Computed values

Ta2O5 (Pmmn), at 12 GPa by PBE => lattice constant a 3.803 Å, lattice constant b 12.91 Å, lattice constant c 3.838 Å, density 7.789 g/cm³, mean distance to the nearest neighbour 1.918 Å, longest distance from Ta to its first shell of neighbours 2.186 Å [experiment: Ta2O5 (rhombic) at ambient pressure: density = 8.2 g/cm³]
PdMn (C2/m, monoclinic), at 6 GPa by PBEsol => lattice constant a 4.527 Å, lattice constant b 2.852 Å, lattice constant c 4.399 Å, density 9.908 g/cm³, mean distance to the nearest neighbour 2.621 Å, shortest distance from Pd to its first shell of neighbours 2.621 Å
Mn2YO4 (C2/c, monoclinic) by PBE (remark: not the ground state) => lattice constant a 8.908 Å, lattice constant b 8.713 Å, lattice constant c 6.370 Å, density 4.735 g/cm³, mean distance to the nearest neighbour 2.021 Å, β of the conventional cell 131.8 °
ZnCs4Cl6 (Im-3m, cubic) by PBEsol => lattice constant a 9.587 Å, density 3.052 g/cm³, mean distance to the nearest neighbour 2.826 Å, shortest distance from Cs to its first shell of neighbours 3.391 Å, longest distance from Cs to its first shell of neighbours 3.391 Å
Ti3SiO8 (C2/m), +0.8% biaxial strain in the (001) plane by PBE => lattice constant a 9.110 Å, lattice constant b 5.873 Å, lattice constant c 4.513 Å, density 4.122 g/cm³, mean distance to the nearest neighbour 1.871 Å, shortest distance from Ti to its first shell of neighbours 1.929 Å
TiWSSe3 (P3m1, trigonal), +1% biaxial strain in the (0001) plane by PBE+D3(BJ) => lattice constant a 3.347 Å, lattice constant c 12.40 Å, density 6.911 g/cm³, mean distance to the nearest neighbour 2.507 Å, shortest distance from W to its first shell of neighbours 2.439 Å, longest distance from W to its first shell of neighbours 2.559 Å
CuNiSi4 (P4/mmm, tetragonal), at 6 GPa by PBE => lattice constant a 3.810 Å, lattice constant c 5.694 Å, density 4.713 g/cm³, mean distance to the nearest neighbour 2.357 Å, mean distance from the Cu site to its 8 nearest neighbours 2.410 Å
In4YN5 (I4/m, tetragonal), +0.75% biaxial strain in the (001) plane by r²SCAN => lattice constant a 7.460 Å, lattice constant c 4.744 Å, density 7.776 g/cm³, mean distance to the nearest neighbour 2.301 Å, shortest distance from In to its first shell of neighbours 2.285 Å, longest distance from In to its first shell of neighbours 2.380 Å
Bi2Se (P-3m1), +1.2% uniaxial strain along [11-20] by PBE+D3(BJ) => lattice constant a 4.173 Å, lattice constant c 23.97 Å, density 9.055 g/cm³, mean distance to the nearest neighbour 3.019 Å, shortest distance from Se to its first shell of neighbours 2.935 Å, longest distance from Se to its first shell of neighbours 3.241 Å
Ga4As3Sb (Pmm2) by PBEsol => lattice constant a 4.087 Å, lattice constant b 8.186 Å, lattice constant c 5.756 Å, density 5.392 g/cm³, mean distance to the nearest neighbour 2.475 Å
Fe2Co5 (I4/mmm) by LDA (remark: doubtful) => lattice constant a 2.391 Å, lattice constant c 23.86 Å, density 9.894 g/cm³, mean distance to the nearest neighbour 2.382 Å, shortest distance from Fe to its first shell of neighbours 2.376 Å, longest distance from Fe to its first shell of neighbours 2.400 Å
Nb2Se3Te (P3m1), +2% biaxial strain in the (0001) plane by PBE+D3(BJ) => lattice constant a 3.541 Å, lattice constant c 12.33 Å, density 6.822 g/cm³, mean distance to the nearest neighbour 2.639 Å, shortest distance from Nb to its first shell of neighbours 2.595 Å, longest distance from Nb to its first shell of neighbours 2.798 Å